Calculated properties

According to LDA, WSSe (P3m1, no. 156) (remark: doubtful: it includes the strain energy of another functional's geometry) has an energy relative to the P63mc order of 4.804 meV/atom.